Calculated properties

[r2SCAN+rVV10] SnHg2GeAs4 in I-4: formation energy from the elements = -0.01 eV per atom